SrNbO3 [I4/mcm] | hybrid DFT (HSE06) | density of states within about 0.2 eV of the Fermi energy 0.231 states/eV per atom